Simulation summary

r²SCAN predicts that CePdIn (space group P-62m) has a per-atom electron population of the occupied In(5s) states of 1.1, an occupied In 5s band centre relative to EF of -5.51 eV, a per-atom electron population of the occupied In(5p) states of 2.0 and an occupied In 5p band centre relative to EF of -2.07 eV.
r²SCAN predicts that ScCrPd6 (space group P4/mmm, no. 123) has a per-atom electron population of the occupied Sc(3d) states of 1.7, an occupied Sc 3d band centre relative to EF of -2.76 eV, a per-atom electron population of the occupied Cr(3d) states of 4.8, an occupied Cr 3d band centre relative to EF of -1.74 eV, a per-atom electron population of the occupied Pd(4d) states of 9.3 and an occupied Pd 4d band centre relative to EF of -2.79 eV.